compound; space group; method; E_f [eV atom⁻¹]
MoTeO5; P21; r²SCAN+rVV10; -1.7